ZnTe (F-43m), (110) slab, 6.4 Å film by DFT (PBEsol) => γ_surf 0.4 J/m^2 [measured: surface energy = 0.56 J/m² ((110) face, fracture energy, fracture experiments)]
TaWMo2 (Fm-3m), (110) slab, 4.5 Å film by r2SCAN+SOC (remark: doubtful: it includes the strain energy of another functional's geometry) => γ_surf 3.1 J/m^2
CoCu (P-6m2), (11-20) slab, 5.0 Å film by vdW-DF-cx (remark: doubtful: it includes the strain energy of another functional's geometry) => γ_surf 2.6 J/m^2
BSb (F-43m), (110) surface, 3.7 Å film by DFT (PBEsol) => γ_surf 1.1 J/m^2
Re3N (P-6m2), (11-20) slab, 8.4 Å film by DFT (PBEsol) => γ_surf 4.1 J/m^2
IrRhZnGe (F-43m), (110) slab, 6.5 Å film by PET-OMat-S (machine-learned potential) => γ_surf 1.1 J/m^2
PbSiC2 (R3m), (11-20) slab, 5.1 Å film by DFT (PBEsol) => γ_surf 1.1 J/m^2
CaCdF4 (C2/m), (100) surface, 12.5 Å film by PBEsol+D3 (remark: doubtful: it includes the strain energy of another functional's geometry) => γ_surf 0.7 J/m^2
Au (Fm-3m), (311) slab, 12.5 Å film by DFT (PBEsol) (remark: doubtful: it includes the strain energy of another functional's geometry) => γ_surf 1.2 J/m^2 [measured: Au (Fm-3m): mean surface energy = 1.41 J/m² (at melting point, in vacuum, zero creep)]
ordered In0.4Ga0.6As (C2), (100) slab, 18.5 Å film by DFT (PBEsol) => γ_surf 0.8 J/m^2
NiCuAl2 (Imm2), (100) slab, 5.5 Å film by DFT (PBEsol) => γ_surf 1.5 J/m^2
CoNiAl2 (Cmcm), (001) slab, 8.2 Å film by DFT (PBE) => γ_surf 1.7 J/m^2
LiBeAs (P4/nmm), (100) slab, 14.9 Å film by DFT (PBEsol) => γ_surf 0.7 J/m^2
Au2O3 (Fdd2), (010) surface, 6.4 Å film by BLYP (remark: doubtful: it includes the strain energy of another functional's geometry) => γ_surf 1.0 J/m^2
θ-Al2Cu (I4/mcm), (100) slab, 12.0 Å film by DFT (PBEsol) => γ_surf 1.6 J/m^2
ScInN2 (R-3m), (11-20) surface, 6.6 Å film by PET-OMat-S (machine-learned potential) => γ_surf 1.8 J/m^2
Al6As5P (P31m), (10-10) slab, 6.0 Å film by PET-MAD-S 1.6 (machine-learned potential) => γ_surf 0.8 J/m^2
RuPtGeSi (P21), (001) slab, 9.9 Å film by r2SCAN meta-GGA => γ_surf 1.6 J/m^2
Nb3VC2 (P3m1), (11-20) slab, 6.2 Å film by DFT (PBE) => γ_surf 3.0 J/m^2
Cd2HgSeTe2 (P3m1), (11-20) slab, 9.0 Å film by DFT-LDA (remark: doubtful: it includes the strain energy of another functional's geometry) => γ_surf 0.4 J/m^2
Si2C (Imm2), (100) slab, 4.8 Å film by non-SCC DFTB (tight binding) => γ_surf 1.7 J/m^2
Fe2N (Pbcn), (001) surface, 7.1 Å film by PET-OMat-S (machine-learned potential) => γ_surf 1.7 J/m^2
LiAlS2 (R3m), (11-20) slab, 3.8 Å film by PBE+D4 (remark: doubtful: it includes the strain energy of another functional's geometry) => γ_surf 0.3 J/m^2
chalcopyrite CuGaSe2 (I-42d), (110) slab, 7.9 Å film by DFT-LDA (remark: doubtful: it includes the strain energy of another functional's geometry) => γ_surf 0.6 J/m^2
rock-salt KF, (001) slab, 21.2 Å film by DFT (PBEsol) => γ_surf 0.2 J/m^2
IrNi2Cu (Pmmm), (110) surface, 4.2 Å film by DFT (PBE) (remark: doubtful: it includes the strain energy of another functional's geometry) => γ_surf 1.8 J/m^2
PdAg3 (I4/mmm), (100) slab, 4.1 Å film by DFT-LDA (remark: doubtful: it includes the strain energy of another functional's geometry) => γ_surf 1.5 J/m^2
hexagonal MoSi2, (0001) slab, 4.4 Å film by DFT (PBE) (remark: doubtful: it includes the strain energy of another functional's geometry) => γ_surf 2.0 J/m^2
CuInSe2 (P3m1), (11-20) slab, 4.1 Å film by PET-MAD-S 1.6 (machine-learned potential) => γ_surf 0.3 J/m^2
Ca2PI (R-3m), (11-20) surface, 12.9 Å film by AM05 (remark: doubtful: it includes the strain energy of another functional's geometry) => γ_surf 0.8 J/m^2
ordered In0.75Ga0.25P (Cm), (010) slab, 8.2 Å film by DFT (PBEsol) => γ_surf 0.7 J/m^2
ordered InBr0.5I0.5 (Amm2), (110) slab, 9.8 Å film by optB88-vdW => γ_surf 0.2 J/m^2